Q: What does HSE06+D3 give for C₁₀H₁₂N₂O₈S₂ (P-1) (-2% biaxial strain in the (001) plane)?
A: The calculated band gap is 5.1 eV.

Q: What does HISS give for Nb₂Ti₃V₄ (P-3m1)?
A: The density of states within about 0.2 eV of the Fermi level is 0.528 states/eV per atom.

Task: estimate the DFT (r2SCAN) result for BaSrGa₂H₁₀ (Imm2).
Answer: energy of formation -0.3 eV per atom

Q: What does DFT (PBEsol) give for RbCrSe2 (C2/c)?
A: The calculated band gap is 0.0 eV.

Task: estimate the hybrid DFT (HSE06) result for Ta₂Se₅ (C2/c).
Answer: calculated band gap 0.4 eV

Task: estimate the rev-vdW-DF2 result for NaGaSe₂ (Ibam) (on the lattice of AgGaSe2).
Answer: mean electron mass 0.34 electron masses

Task: estimate the PET-MAD-S 1.6 (machine-learned potential) result for LiF₂H (R-3m).
Answer: volume 8 Å³ per atom

Q: What does rVV10 give for C₁₀H₅ClSe₃ (P-1)?
A: The mean electron mass is 2.05 electron masses.